Ga₁₂K₁₁CsH₁₂ (#12), close pair
functional: r2SCAN
shortest Cs–Cs distance: 3.663 Å